Simulation summary

crystal & space group & system & theory & remark & result & experiment \\
\hline
tetragonal SrZrO₃ & I4/mcm & - & PBE0@PBE & - & calculated VBM–CBM gap 6.34 eV & - \\
beta-Si₃N₄ (0001) & P6₃/m & 4.4 Å film & HSE06@PBE & - & E_vac − E_VBM 6.74 eV & - \\
monoclinic In₄AlP₃As₂ & Cm & neutral P monovacancy (V_P) (next to 1 Al and 3 In), 30-atom cell, from the pure elements & DFT (r2SCAN) & doubtful: it includes the strain energy of another functional's geometry & ΔEf 3.01 eV & - \\
tetragonal AgTe₂Se & I4/mmm & - & DFT (r2SCAN) & - & electronic density of states near the Fermi level (within about 0.4 eV) 0.392 states/eV per atom & - \\
YInSc4Al4N10 & P-1 & - & mBJ & - & electron effective mass 0.56 m₀ & - \\
Hg5Se2Te3 & R3m & - & PET-MAD-S 1.6 (machine-learned potential) & without LO-TO splitting & ω_max(Γ) 160 cm⁻¹ & - \\
trigonal In₂SeS & P3m1 & 2D sheet, 1 layer & revPBE+D3(BJ) & doubtful & E_vac − E_CBM 4.43 eV & - \\
LiCr3O8 & Pnnm & - & DFT (r2SCAN) & not the ground state & unit-cell edge length a 6.223 angstrom; unit-cell edge length b 8.204 angstrom; cell length c 5.447 angstrom & - \\
trigonal Sc₂GaAlN₄ (112̄0) & P3m1 & 8.3 Å film & HSEsol & - & E_vac − E_VBM 5.12 eV & - \\
hcp Zn & P63/mmc & (10-10) surface, 6.9 Å film & DFT (PBE) & - & vacuum work function 4.21 eV & Zn (P63/mmc): work function 4.31 eV (293 K, photoelectric threshold) \\
B20 MnSi (001) & - & 4.5 Å film & DFT (r2SCAN) & - & magnetic moment per atom 1.28 μB per atom & - \\
Ag4ClI3 & P3m1 & neutral Cl-on-I antisite (site 2 of 3), 32-atom cell, from the pure elements & DFT-LDA & doubtful: it includes the strain energy of another functional's geometry & ΔEf -0.10 eV & - \\
tetragonal WNi (110) & P4/mmm & 5.6 Å film & AM05 & - & vacuum work function 3.90 eV & - \\
trigonal InGaSb₂ (112̄0) & P3m1 & 8.9 Å film & DFT (PBE) & doubtful: it includes the strain energy of another functional's geometry & specific surface energy 0.29 J/m^2 & - \\
monoclinic CoNiGeSi & P2₁/m & - & DFT (r2SCAN) & - & E_f -0.31 eV/atom & - \\
hexagonal ZrMoS₄ & P6̄m2 & Bi dopant on a Mo site (Bi_Mo), 1 in 4 & DFT-LDA & doubtful: it includes the strain energy of another functional's geometry & substitution energy 4.05 eV & - \\